{"formula": "perovskite LaPdO3", "xc": "r²SCAN", "E_f [eV/atom]": -2.1}